Simulation summary

We ran r2SCAN on HfTiIr6 (space group P4/mmm) and found that its mean Bader basin volume (Hf) is 10.8 Å³, its mean Bader basin volume (Ti) is 8.4 Å³ and its mean Bader basin volume (Ir) is 16.6 Å³.
We ran r2SCAN on Ba6Au5P (space group Immm) and found that its unscreened plasma energy of free electrons is 2.71 eV, its least unscreened plasma energy over polarisations is 2.53 eV, its lowest plasmon is 9.10 eV, its plasmonic quality −ε1/ε2 at 633 nm is 0.21, its sunlight absorbed by an opaque piece is 53 % and its daylight through a 10 nm film is 50 %.
We ran r2SCAN shifted to the HSE06 gap on Na2CuHgF8 (space group P-1) and found that its refractive index at long wavelengths is 1.69, its electronic permittivity is 2.86, its refractive index at 589 nm is 1.77, its birefringence at long wavelengths is 0.407, its birefringence at 589 nm is 0.493 and its onset of direct absorption at 1 per μm is 2.74 eV.
When MgAuAl4Ge2 (space group R-3m) is calculated with r2SCAN, the permittivity at 633 nm (ε1) is 16 and the permittivity at 633 nm (ε2) is 12.
When lanthanum silver oxysulfide (space group P4bm) is calculated with r2SCAN shifted to the HSE06 gap, the computed onset above band gap is 0.05 eV, the onset of direct absorption at 10 per μm is 3.53 eV, the direct absorption at 589 nm is 0.00 per μm and the efficiency of an ideal solar cell 0.5 μm thick by direct absorption is 7.4 %.
We ran r2SCAN+rVV10 on CaLa4Se5 (space group I4/m) and found that its mean Bader basin volume (Ca) is 14.0 Å³, its mean Bader basin volume (La) is 23.5 Å³ and its mean Bader basin volume (Se) is 33.7 Å³.
We ran r2SCAN + spin-orbit coupling on BaAgRhF6 (space group P312) and found that its valence spin splitting is 36 meV and its conduction spin splitting is 22 meV.
We ran r2SCAN on ZrPd2Zn2 (space group C2/m) and found that its interband ε2 (3 eV) is 12 and its interband ε2 (5 eV) is 9.2.
We ran r2SCAN on pentavanadium octasulfide (space group C2/m) and found that its elastic constant (C44) is 62.0 GPa, its elastic constant (C55) is 47.2 GPa, its elastic constant (C66) is 46.7 GPa, its elastic constant (C15) is 2.5 GPa, its elastic constant (C25) is -10.3 GPa and its elastic constant (C35) is 8.2 GPa.
We ran r2SCAN on Ti2TaPt (space group P4_2/mmc) and found that its elastic constant (C11) is 350 GPa, its elastic constant (C12) is 101 GPa, its elastic constant (C13) is 110 GPa, its elastic constant (C33) is 387 GPa, its elastic constant (C44) is 82.5 GPa and its elastic constant (C66) is 81.3 GPa.
We ran r2SCAN+rVV10 shifted to the HSE06 gap on lutetium bromide (space group C2/m) and found that its refractive index at long wavelengths is 1.89, its electronic permittivity is 3.56, its refractive index at 589 nm is 1.93, its birefringence at long wavelengths is 0.028, its birefringence at 589 nm is 0.032 and its Abbe number is 30.
We ran r2SCAN+U on SrNiF5 (space group C2/c) and found that its electron density of states mass is 9.8 m_e, its effective density of conduction states at 300 K is 7.7e+20 per cm³, its distance to the next conduction band of its spin is 1.43 eV, its hole mass is 2.6 m_e, its hole density of states mass is 7.8 m_e and its effective density of valence states at 300 K is 5.5e+20 per cm³.
We ran r2SCAN on Ca5In3 (space group P-62m) and found that its resistivity times mean free path along worst axis is 100 ×10⁻¹⁶ Ω m².
We ran r2SCAN+U+rVV10 on C6H12N2NiO6 (space group P21) and found that its other spins edge below the valence band top is 0.58 eV and its other spins edge above the conduction band bottom is 1.37 eV.
When Ba2Mg12Al5 (space group R-3m) is calculated with r2SCAN, the bulk modulus is 40 GPa.
We ran r2SCAN on V2Pd5Pt4 (space group P2/m) and found that its states at Fermi level with spin-orbit coupling is 0.85 per eV per atom.